{"compound": "cubic rocksalt (B1) AlN with 16.7% boron substitution on the cation sublattice", "system": "fully relaxed Al₄₀B₈N₄₈ supercell, one special quasi-random structure", "method": "HSE06 on r2SCAN+rVV10 geometries", "remark": "the same calculation in r2SCAN+rVV10 missed its lab check", "energy relative to the wurtzite phase [meV per formula unit]": 399.0}